Computed values

Crystal  Space group  Case  Functional  Remark  Result
reaction AlH$_{3}$I* + Cu* → AlH$_{2}$I* + CuH* on Al-terminated θ-CuAl$_{2}$(001)  -  -  harmonic transition-state theory on r2SCAN+rVV10//rev-vdW-DF2  the same calculation in rev-vdW-DF2 missed its lab check on barriers  log10 of the backward rate constant in s⁻¹ (300 °C, per site at unit coverages) 11.8
bulk MgF2  P42/mnm  etch reaction MgF2(s) + CH3OH(g) → MgF(OCH3)(g) + HF(g)  RPBE//r2SCAN+rVV10  only r2SCAN+rVV10 has a lab check's verdict  overall reaction energy per atom removed 3.75 eV
two hydrogen atoms substituting for one oxygen atom in a low-density amorphous InGaZnO$_{4}$ model (4.75 g/cm³)  -  -  HSE06 hybrid DFT  a learned potential made the glass; not checked against measurements; a larger cell would probably lower r2SCAN's barrier at some sites  standard deviation over sites of the lowest single-hop barrier (charge 0, from two H on metals to H2) 0.30 eV; standard deviation over sites of the lowest single-hop barrier (charge 0, from two H on metals to one H on metal and a hydroxyl) 0.43 eV
amorphous In-Ga-Zn oxide (In:Ga:Zn = 5:1:6)  -  Zn atom (bonded to 4 O; 3.80 Å from the defect) at an O vacancy (charge 0; the missing O was bonded to 1 In, 1 Ga and 2 Zn; nearest metals Ga at 1.7 Å, In at 1.8 Å, Zn at 1.9 Å, Zn at 2.8 Å and Zn at 2.9 Å)  r2SCAN meta-GGA  such values missed their lab check; a learned potential made the glass  quadrupole coupling C_Q of ⁶⁷Zn 22.1 MHz; field-gradient asymmetry η 0.62
β-Si3N4(0001) with 6.0 NH2 and 6.0 NH per nm²  -  band of the Si-N stretch of NH2 bonded to Si (mixed with the motion of the slab's own bonds; one mode per cell) at the reacting site after the step N-H* + Hf(NEtMe)4 → N-Hf(NEtMe)3* + HNEtMe, 1.5 nm² cell  DFT (PBEsol)  such values missed their lab check in r2SCAN+rVV10; the product may have lower forms  harmonic wavenumber 845 cm-1
decomposition of adsorbed SiI$_{3}$N(C(CH$_{3}$)(NCH$_{3}$))(CH$_{3}$) to adsorbed Me-amd and SiI$_{3}$ on Si-terminated MnP-type RhSi(011) (lattice parameters b < a < c)  -  Me-amd: N,N'-dimethylacetamidinate  harmonic transition-state theory on rev-vdW-DF2  this method missed its lab check on barriers; only an estimate, as no saddle converged; a reactant or product has no intact minimum; further bonds break past the saddle  log10 of the reaction probability per collision from the gas (300 °C) 0.0
hydroxylated α-cristobalite SiO$_{2}$(101) with 4.9 single silanols per nm²  -  reaction O-SiMe3* + ZnEt2 → O-ZnEt* + SiMe3Et (inhibitor's displacement; following O-H* + SiMe3(NMe2) → O-SiMe3* + HNMe2; the grafted Si is bonded to one O of the surface), 1.63 nm² slab cell  rev-vdW-DF2//r2SCAN+rVV10  not checked against measurements  activation barrier (from the adsorbed state) 2.02 eV; transition-state energy (relative to the separated reactants) 1.44 eV; reverse barrier (from the adsorbed products) 1.75 eV; overall barrier (largest rise from any state to a later one, desorption included) 2.02 eV
gaseous Pd(PF3)2  -  name: bis(trifluorophosphine)palladium  binary-encounter-Bethe (BEB) theory on Hartree-Fock orbitals with an ωB97M-V threshold  not checked against measurements; Hartree-Fock's electronic state may differ from DFT's  peak total electron-impact ionization cross section 15.2 Å²; electron energy at the peak of the ionization cross section 106 eV
anatase TiO$_{2}$:Al,Ta (2 Al and 2 Ta at Ti sites, 8-formula-unit cell)  -  most stable arrangement identified, C222 cell fully relaxed at 0 GPa  r2SCAN+rVV10  not checked against measurements  mean bond length of Ti 1.946 Å; effective coordination number of Ti 5.9; mean bond length of Ta 1.971 Å; effective coordination number of Ta 6; mean bond length of Al 1.904 Å; effective coordination number of Al 6
amorphous HfO2 with 6.7 OH per nm²  -  (cyclopentadienyl)tris(dimethylamido)hafnium adsorbed on a full inhibitor layer of butanethiol (bound by BuSH + OH* → C4H9S* + H2O; 3.3 per nm²), less one molecule per cell,, 1.19 nm² cell  transition-state theory on rev-vdW-DF2//r2SCAN+rVV10  not checked against measurements; one patch of a glass that a learned potential made; with estimated vibrations  Arrhenius activation energy of molecular desorption (250 °C) 0.63 eV; log10 of the rate constant of molecular desorption in s⁻¹ (150 °C) 11.5; log10 of the rate constant of molecular desorption in s⁻¹ (250 °C) 13.0
electron-induced dipolar dissociation of gaseous ScBr$_{2}$(NH$_{2}$) into Br⁻ and ScBr(NH$_{2}$)⁺  -  -  B2GP-PLYP-D3(BJ)//ωB97X-D3(BJ)  not checked against measurements  thermochemical threshold energy at 0 K 7.90 eV
OH-covered Cu$_{2}$O(100) (5.6 bridging OH per nm²), a model for native Cu oxide  -  inhibitor layer of butanal (bound by butanal → C4H8O*), lateral cell area: 1.43 nm²  optB88-vdW//r2SCAN+rVV10  r2SCAN+rVV10 missed its lab check on layers' densities and losses; sensitive to the site; this layer may not form  saturation coverage (until sites run out or further molecules gain over 0.5 eV less than the first) 5.6 molecules per nm²
decomposition of surface-bound RhCl3 to surface-bound RhCl2 and chlorine adatom on Rh(111)  -  -  harmonic transition-state theory on RPBE//rev-vdW-DF2  it probably has a faster way to split; the saddle is mainly another motion than the bond's breaking  log10 of the forward rate constant in s⁻¹ (200 °C) 7.0; log10 of the forward rate constant in s⁻¹ (300 °C) 7.8; log10 of the forward rate constant in s⁻¹ (400 °C) 8.4; log10 of the backward rate constant in s⁻¹ (300 °C, per site at unit coverages) 6.2; log10 of the reaction probability per collision from the gas (300 °C) 0.0
isolated neutral I–Tl atom pair  -  lowest state found, head-on (180° c.m. scattering), c.m. energies  scalar-relativistic CCSD(T)  not checked against measurements; lacks spin-orbit coupling, which matters here  distance of closest approach (at 1 eV) 2.120 Å; distance of closest approach (at 3 eV) 2.032 Å; distance of closest approach (at 10 eV) 1.844 Å; distance of closest approach (at 30 eV) 1.601 Å; distance of closest approach (at 100 eV) 1.307 Å
monoclinic ZrO$_{2}$, space group P21/c, with Y on 12.5% and W on 6.25% of cation sites  -  stress-free, Zr$_{26}$Y$_{4}$W$_{2}$O$_{64}$ SQS supercell, one configuration  r2SCAN+rVV10  -  mean Bader charge of Y 2.24 e; mean Bader charge of Zr 2.68 e; mean Bader charge of W 3.13 e; mean Bader charge of O -1.33 e
H-terminated Si(100)-(2×1), one H per surface dimer atom  -  reaction SiH3Me → SiH2Me* + H* (opening one of the surface's Si-Si bonds; SiH3Me = methylsilane), A = 1.18 nm², P = 10 Pa  transition-state theory on rev-vdW-DF2//r2SCAN+rVV10  this method missed its lab check on sticking probabilities  Arrhenius activation energy of the reaction from the adsorbed state (250 °C) 2.12 eV; log10 of the rate constant of the reaction from the adsorbed state in s⁻¹ (250 °C) -7.4; log10 of the reverse rate constant in s⁻¹ (250 °C) -6.9; log10 of the reaction probability per collision (250 °C) -21.1
polar orthorhombic ZrO$_{2}$ (space group Pca2_1) with 12.5% of the cations replaced by Y and 12.5% by Ta  -  stress-free, Zr$_{24}$Y$_{4}$Ta$_{4}$O$_{64}$ SQS supercell, one configuration  r2SCAN+rVV10  not checked against measurements  mean optical permittivity 5.02
gaseous Mn(hfac)2  -  hfac: hexafluoroacetylacetonato  ωB97M-V//PBE0-D3(BJ)  -  energy of the quartet relative to the sextet 100.3 kJ/mol
hydroxylated α-Al2O3(0001), with 15.3 bridging OH per nm²  -  band of the O-H stretch of hydrogen-bonded OH bonded to two Al (one mode per cell) at the reacting site after the step O-H* + MoOCl4 → O-MoOCl3* + HCl, 1.4 nm² cell  rev-vdW-DF2  such values missed their lab check in r2SCAN+rVV10; the product may have lower forms  harmonic wavenumber 3574 cm-1
gaseous [LaCl3]2  -  -  PBE0-D3(BJ)  -  dipole moment 0.00 D; HOMO energy -9.09 eV; calculated HOMO-LUMO gap 6.52 eV; zero-point energy 16.0 kJ/mol; standard entropy at 298 K 531 J/(mol K); harmonic wavenumber of the strongest infrared band 332 cm-1
ZrF$_{4}$($\bar{1}$11) in the β phase  -  reaction Zr(py)* + pyridine(g) → Zr(py)2* (py = pyridine) at a top Zr atom (originally bonded to 6 F), lateral cell area of 1.80 nm²  r2SCAN+rVV10  not checked against measurements; a state may be metastable  reaction energy of the ligand's uptake -1.11 eV
gas-phase abstraction pathway from SiHCl$_{3}$ + H to SiHCl$_{2}$ + HCl  -  -  transition-state theory with Eckart tunneling on CCSD(T)//ωB97X-D3(BJ)  this method's rates of abstraction were about tenfold off measurements  log10 of the rate constant in cm³ molecule⁻¹ s⁻¹ (100 °C, high-pressure limit) -22.1; log10 of the rate constant in cm³ molecule⁻¹ s⁻¹ (200 °C, high-pressure limit) -19.7; log10 of the rate constant in cm³ molecule⁻¹ s⁻¹ (300 °C, high-pressure limit) -18.0; log10 of the rate constant in cm³ molecule⁻¹ s⁻¹ (400 °C, high-pressure limit) -16.9
L12 Al3Lu(111) with a flat, clean surface  -  120 Å² surface cell  r2SCAN + Boltzmann transport  this method missed its lab check on pure metals  diffuseness 1 - p of electron scattering (share of drift momentum lost, 0 if specular) 0.641; added resistivity times thickness per surface of a thick film 14.07 μΩ cm nm; diffuseness 1 - p of electron scattering (share of drift momentum lost, 0 if specular) (before relaxation) 0.663; added resistivity times thickness per surface of a thick film (if it were fully diffuse) 21.96 μΩ cm nm
Mo (molybdenum)  Im$\bar{3}$m, No. 229  Al_Mo + C_i defect complex, supercell with 108 lattice sites  r2SCAN meta-GGA  not checked against measurements; the interaction reaches far, so further shells and periodic images may matter  binding energy (of the most stable configuration found, positive if they attract) 0.456 eV
Pd adatom on free-standing bicrystalline graphene with a pentagon-heptagon tilt boundary, θ = 21.8°  -  at the site where it adsorbs  r2SCAN+rVV10  -  Bader charge of Pd 0.24 e; Hirshfeld moment of Pd 0.00 μB; net spin moment 0 μB; shortest Pd-C distance 2.13 Å
surface-fluorinated β-Ga$_{2}$O$_{3}$(010), 11.6 F nm⁻²  -  ligand transfer F* + GaCl3 → Cl* + GaFCl2, which hands Cl to a top Ga atom (originally bonded to 3 F and 2 O), lateral cell area of 1.37 nm²  RPBE//r2SCAN+rVV10  not checked against measurements; the ligand ends on another atom; the surface is metastable, as it has a lower form  reaction energy (from the separated reactants to the separated products) 0.12 eV; desorption energy of the gaseous product 0.24 eV
wurtzite AlN with Lu on 16.7% of the cation sites  -  (0001) film at +3% biaxial strain, one quasi-random Al40Lu8N48 cell, lowest unconstrained path found for polarization reversal in 48 formula units  r2SCAN+rVV10  -  volume per cation site (at the transition state) 23.29 Å³; c/a ratio (at the transition state) 1.492; calculated band gap (at the transition state) 3.3 eV
aqueous etch step in which H2O cleaves the Si-Si bond of Si(GeH$_{3}$)$_{2}$(OH)-SiH$_{3}$ (cluster model of SiGe)  -  direct reaction in pure water with 3 more waters included explicitly, no intermediate adduct  ωB97M-V/SMD//B3LYP-D4  this method missed its lab check  gas-phase electronic part of the Gibbs energy barrier at 25 °C 139.6 kJ/mol; continuum solvation part of the Gibbs energy barrier at 25 °C -77.4 kJ/mol; zero-point part of the Gibbs energy barrier at 25 °C 0.6 kJ/mol; thermal enthalpy part of the Gibbs energy barrier at 25 °C -0.5 kJ/mol; entropic (-TΔS) part of the Gibbs energy barrier at 25 °C 42.5 kJ/mol
the aqueous equilibrium [Zn(OH)3(H2O)]⁻ ⇌ [Zn(OH)4]²⁻ + H⁺  -  -  PBE0-D3(BJ)/SMD//B3LYP-D4 with 12 explicit outer waters  the same calculation in ωB97M-V/SMD missed its lab check; the method's mean absolute error on like measurements is 2.2 log units  pKa at 25 °C 11.1
P21/c monoclinic phase of Hf$_{0.5}$Zr$_{0.5}$O$_{2}$ with Y dopants at 6.25% of cation sites and charge-neutralizing O vacancies at 1.56% of sites  -  stress-free, Hf$_{15}$Zr$_{15}$Y$_{2}$O$_{63}$ SQS supercell, one configuration  r2SCAN meta-GGA  not checked against measurements  energy relative to the polar Pca21 phase -45.9 meV per formula unit
gas-phase reaction [LiI]2 → 2 LiI  -  -  ωB97M-V//PBE0-D3(BJ)  -  dissociation enthalpy at 298 K 184.9 kJ/mol; Gibbs energy of reaction at 298 K and 1 bar 146 kJ/mol; Gibbs energy of reaction at 500 K and 1 bar 119 kJ/mol; Gibbs energy of reaction at 700 K and 1 bar 92 kJ/mol
the gas-phase reaction Cu(mmp)2 → Cu(mmp) + mmp  -  mmp: 1-methoxy-2-methyl-2-propoxo  PBE0-D3(BJ)  not checked against measurements  bond dissociation enthalpy at 298 K 322.6 kJ/mol; reaction entropy at 298 K and 1 bar 223 J/(mol K)